First-principles data

Y(NH2)3 [R-3] / r2SCAN meta-GGA / modulus of rigidity: 9 GPa / Young's modulus E: 23 GPa
LiCu<sub>2</sub>P [#164] / DFT-LDA / modulus of rigidity: 39 GPa / Young's modulus E: 102 GPa
CaSnS<sub>2</sub> [#166] / r2SCAN+rVV10 / modulus of rigidity: 35 GPa / Young's modulus E: 89 GPa
Mg<sub>7</sub>Nb<sub>18</sub>O<sub>36</sub> [#6] / DFT (PBEsol) / modulus of rigidity: 74 GPa / Young's modulus E: 187 GPa